First-principles data

low-density a-InGaZnO4 model with ρ = 4.75 g·cm⁻³, In atom (bonded to 5 O; 2.87 Å from the defect) at interstitial H (charge +1; as a hydroxyl; nearest metals Zn at 2.4 Å, Zn at 2.4 Å, Ga at 2.7 Å, In at 2.9 Å and Zn at 3.4 Å) by DFT (r2SCAN) (remark: not checked against measurements; a learned potential made the glass; without the cell's charged background, about 0.2 eV higher per unit of positive charge; with the core hole its sign may differ) -> initial-state In 1s core-level binding energy shift relative to the In average in the defect-free film 0.38 eV, initial-state In 1s core-level binding energy shift relative to the same atom in the defect-free structure 0.31 eV